DFT results

Compound & Symmetry & System & Method & Remark & Result \\
\hline
Os$_2$Al$_3$ & I4/mmm, tetragonal & free-standing 0.22 nm thick (110) film, conduction along [1$\bar{1}$0] at 300 K, thickness of 1 atomic plane & RPBE on rescaled r2SCAN geometries & not checked against measurements & ballistic conductance per width (Fermi level shifted by -0.2 eV) 3.31 G₀/nm; ballistic conductance per width (Fermi level shifted by -0.1 eV) 3.36 G₀/nm; ballistic conductance per width (Fermi level shifted by +0.1 eV) 3.17 G₀/nm; ballistic conductance per width (Fermi level shifted by +0.2 eV) 2.85 G₀/nm \\
WC & P-6m2 & free-standing 1.28 nm thick (0001) film, 9 atomic layers, both faces W-terminated, with 6.8 N atoms/nm² adsorbed in an ordered layer on the top face, 300 K, current along [1-100] & r²SCAN & not checked against measurements & ballistic conductance per width (Fermi level shifted by -0.2 eV) 7.47 G₀/nm; ballistic conductance per width (Fermi level shifted by -0.1 eV) 7.15 G₀/nm; ballistic conductance per width (Fermi level shifted by +0.1 eV) 6.71 G₀/nm; ballistic conductance per width (Fermi level shifted by +0.2 eV) 5.49 G₀/nm \\
Ti & P6$_3$/mmc, hexagonal & free-standing 5.1 nm thick (0001) film, 22-layer slab at 300 K, current in the [1$\bar{1}$00] direction & r²SCAN & not checked against measurements; magnetic here, unlike the bulk, perhaps spuriously; functionals differ widely on its moments & ballistic conductance per width 37.9 G₀/nm; ballistic conductance per cross-sectional area 0.576 ×10¹⁵ S/m²; ratio to the bulk's ballistic conductance per area 0.968; ratio to the bulk's conductivity (at the same constant relaxation time) 0.898; share of the ballistic conductance in the better-conducting spin channel 50 % \\
PdSi & Pnma, orthorhombic & free-standing 1.21 nm thick (010) film, 7-layer slab at 300 K, current in the [001] direction & r²SCAN & not checked against measurements & ballistic conductance per width (Fermi level shifted by -0.2 eV) 5.21 G₀/nm; ballistic conductance per width (Fermi level shifted by -0.1 eV) 6.06 G₀/nm; ballistic conductance per width (Fermi level shifted by +0.1 eV) 6.09 G₀/nm; ballistic conductance per width (Fermi level shifted by +0.2 eV) 6.06 G₀/nm \\
Pd$_2$Al$_3$ & P$\bar{3}$m1, trigonal & free-standing 0.84 nm thick (11-20) film, 4-layer slab at 300 K, current in the [1$\bar{1}$00] direction & r²SCAN & not checked against measurements & ballistic conductance per width 6.66 G₀/nm; ballistic conductance per cross-sectional area 0.611 ×10¹⁵ S/m²; ratio to the bulk's ballistic conductance per area 1.12; ratio to the bulk's conductivity (at the same constant relaxation time) 0.738 \\
HfN & Fm$\bar{3}$m, cubic & free-standing 0.9 nm thick (100) film, 4-layer slab at 300 K, current in the [011] direction & r²SCAN & not checked against measurements & ballistic conductance per width 13.0 G₀/nm; ballistic conductance per cross-sectional area 1.12 ×10¹⁵ S/m²; ratio to the bulk's ballistic conductance per area 0.967; ratio to the bulk's conductivity (at the same constant relaxation time) 0.727 \\
PtAl2 & Fm-3m & free-standing 1.46 nm thick (110) film, 7 atomic layers, 300 K, current along [1-10] & r²SCAN & not checked against measurements & ballistic conductance per width (Fermi level shifted by -0.2 eV) 12.1 G₀/nm; ballistic conductance per width (Fermi level shifted by -0.1 eV) 12.7 G₀/nm; ballistic conductance per width (Fermi level shifted by +0.1 eV) 13.2 G₀/nm; ballistic conductance per width (Fermi level shifted by +0.2 eV) 13.3 G₀/nm \\
NbAs & I4$_1$md, tetragonal & free-standing 1.13 nm thick (112) film, thickness: 10 atomic layers, non-equivalent faces, top termination: Nb, top-side adsorbate: H (ordered, 3.2 atoms/nm²), T = 300 K, J ∥ [1$\bar{1}$0] & PBEsol on rescaled r2SCAN geometries & not checked against measurements; functionals differ widely on its moments & ballistic conductance per width (Fermi level shifted by -0.2 eV) 1.80 G₀/nm; ballistic conductance per width (Fermi level shifted by -0.1 eV) 2.66 G₀/nm; ballistic conductance per width (Fermi level shifted by +0.1 eV) 3.35 G₀/nm; ballistic conductance per width (Fermi level shifted by +0.2 eV) 2.37 G₀/nm \\
MoSi$_2$ & I4/mmm, tetragonal & free-standing 1.19 nm thick (101) film, 12 atomic layers thick, terminated on each side by Si 0.99 Å above the next Mo plane before relaxation, ordered top-side H adsorption at 7.4×10¹⁴ atoms/cm², [1$\bar{1}$$\bar{1}$] transport at 300 K & r²SCAN & not checked against measurements & ballistic conductance per width 4.24 G₀/nm; ballistic conductance per cross-sectional area 0.277 ×10¹⁵ S/m²; ratio to the bulk's ballistic conductance per area 2.05; ratio to the bulk's conductivity (at the same constant relaxation time) 1.14; ratio to the clean film's ballistic conductance (along the same crystal direction) 0.681 \\
Al$_3$Zr & I4/mmm, tetragonal & free-standing 2.8 nm thick (001) film, D0₂₃ structure, 19 atomic layers, Al-terminated on both faces with the cut 2.14 Å above the next Al/Zr layer, 300 K, current along [010] & RPBE on rescaled r2SCAN geometries & not checked against measurements & ballistic conductance per width (Fermi level shifted by -0.2 eV) 14.4 G₀/nm; ballistic conductance per width (Fermi level shifted by -0.1 eV) 15.7 G₀/nm; ballistic conductance per width (Fermi level shifted by +0.1 eV) 17.3 G₀/nm; ballistic conductance per width (Fermi level shifted by +0.2 eV) 18.3 G₀/nm \\
TaSi$_2$ & P6$_2$22, hexagonal & free-standing 0.43 nm thick (10-11) film, 11 atomic planes thick, silicon outermost on each side, initially 0.67 Å from the silicon plane beneath, conduction along [11$\bar{2}$$\bar{3}$] at 300 K & r²SCAN & not checked against measurements; magnetic here, unlike the bulk, perhaps spuriously; functionals differ widely on its moments; very sensitive to the Fermi level & ballistic conductance per width (Fermi level shifted by -0.2 eV) 1.91 G₀/nm; ballistic conductance per width (Fermi level shifted by -0.1 eV) 1.90 G₀/nm; ballistic conductance per width (Fermi level shifted by +0.1 eV) 1.74 G₀/nm; ballistic conductance per width (Fermi level shifted by +0.2 eV) 1.27 G₀/nm \\
ZrSi$_2$ & Cmcm, orthorhombic & free-standing 3.22 nm thick (010) film, 21 atomic layers thick, terminated on each side by Si 2.14 Å above the next Zr plane before relaxation, current in the [001] direction at 300 K & RPBE on rescaled r2SCAN geometries & not checked against measurements & ballistic conductance per width (Fermi level shifted by -0.2 eV) 17.4 G₀/nm; ballistic conductance per width (Fermi level shifted by -0.1 eV) 17.2 G₀/nm; ballistic conductance per width (Fermi level shifted by +0.1 eV) 17.4 G₀/nm; ballistic conductance per width (Fermi level shifted by +0.2 eV) 16.9 G₀/nm \\
TaP & I41md & free-standing 1.83 nm thick (100) film, 11 atomic layers, 300 K, current along [010] & PBEsol on rescaled r2SCAN geometries & not checked against measurements; functionals differ widely on its moments & ballistic conductance per width 4.76 G₀/nm; ballistic conductance per cross-sectional area 0.203 ×10¹⁵ S/m²; ratio to the bulk's ballistic conductance per area 3.98; ratio to the bulk's conductivity (at the same constant relaxation time) 2.04 \\
Ta$_2$N & P$\bar{3}$m1, trigonal & free-standing 0.49 nm thick (0001) film, 3 atomic layers thick, terminated on each side by Ta 1.26 Å above the next N plane before relaxation, current in the [1$\bar{1}$00] direction at 300 K & PBEsol + non-self-consistent spin-orbit coupling on rescaled r2SCAN geometries & not checked against measurements & ballistic conductance per width 5.58 G₀/nm; ballistic conductance per cross-sectional area 0.887 ×10¹⁵ S/m²; ratio to the bulk's ballistic conductance per area 1.35; ratio to the bulk's conductivity (at the same constant relaxation time) 1.27 \\
AuAl2 & Fm-3m & free-standing 1.7 nm thick (110) film, 8 atomic layers, 300 K, current along [001] & RPBE on rescaled r2SCAN geometries & not checked against measurements & ballistic conductance per width 14.3 G₀/nm; ballistic conductance per cross-sectional area 0.643 ×10¹⁵ S/m²; ratio to the bulk's ballistic conductance per area 0.884; ratio to the bulk's conductivity (at the same constant relaxation time) 0.653 \\
Ni$_2$Si & Pnma, orthorhombic & free-standing 1.75 nm thick (001) film, 30 atomic layers thick, terminated on each side by Ni 0.64 Å above the next Si plane before relaxation, current in the [100] direction at 300 K & r²SCAN & not checked against measurements & ballistic conductance per width (Fermi level shifted by -0.2 eV) 10.0 G₀/nm; ballistic conductance per width (Fermi level shifted by -0.1 eV) 10.6 G₀/nm; ballistic conductance per width (Fermi level shifted by +0.1 eV) 10.6 G₀/nm; ballistic conductance per width (Fermi level shifted by +0.2 eV) 11.3 G₀/nm \\